1. polar orthorhombic (Pca21) HfO2 with Tb on 18.8% of the cation sites and compensating vacancies on 4.69% of the O sites, stress-free, one quasi-random Hf26Tb6O61 cell: r2SCAN+rVV10 (remark: not checked against measurements; the polar phase is strongly distorted) Hill bulk modulus, B_H 216 GPa, shear modulus G (VRH) 92 GPa
2. HfO₂ (polar orthorhombic, No. 29) doped with Mg and Ta on 3.12% and 6.25% of the cation sites respectively, cell and ions relaxed to zero stress, single Hf₂₉Ta₂MgO₆₄ SQS cell: PBEsol (remark: not checked against measurements) Hill bulk modulus, B_H 214 GPa, shear modulus G (VRH) 111 GPa